First-principles data

| crystal | symmetry | theory | spin polarisation of the current, negative for the minority spin [%] | root-mean-square Fermi velocity [10⁵ m/s] | lowest plasma frequency of any direction [eV] | resistivity times mean free path [10⁻¹⁶ Ω m²] | resistivity times mean free path, along the best axis [10⁻¹⁶ Ω m²] | resistivity times mean free path, along the worst axis [10⁻¹⁶ Ω m²] |
|---|---|---|---|---|---|---|---|---|
| monoclinic Zr2RhCu | P2_1/m | r²SCAN+rVV10 | 0.00 | 3.32 | 2.83 | 20.0 | 17.9 | 21.9 |